DFT results

InGaZnO4 (amorphous, quench rate = 3 K/ps), O atom (of a hydroxyl; neighbours Ga at 1.88 Å (which has 4 O), In at 2.18 Å (6 O); H at 0.997 Å; 1.0 Å from the defect) at interstitial H (charge +1; as a hydroxyl; nearest metals Ga at 2.3 Å, In at 2.5 Å, In at 2.8 Å, In at 3.1 Å and Zn at 3.2 Å), spectrum broadened by 1 eV, photon energies calibrated using the experimental ZnO peak by LAK with a full core hole on r2SCAN geometries (remark: not checked against measurements; a learned potential made the glass) -> peak absorption cross section at the oxygen K edge (1st peak out of 3) 0.68 Mb, oxygen K-edge photoabsorption cross section at peak 2 of 3 1.44 Mb, O K-edge absorption cross section at the 3rd of 3 peaks 0.33 Mb